Calculated properties

crystal	symmetry	case	functional	isomer shift against CaSnO3 or SnO2 (Sn) [mm/s]	quadrupole splitting (Sn) [mm/s]	field gradient Vzz (Sn) [×10²¹ V/m²]	field gradient's asymmetry (Sn)
In6Sn2Bi	C2/c	119Sn Mössbauer spectrum	r2SCAN	2.59	0.48	-5.41	0.67